DFT results

zinc-blende aluminum arsenide in F-43m, no. 216 | SCAN | mh* (harmonic average over directions): 0.260 m0
NbZrLaO6 in P-31c, no. 163, using the LaTiNbO6 cell parameters | TM | mh* (harmonic average over directions): 0.987 m0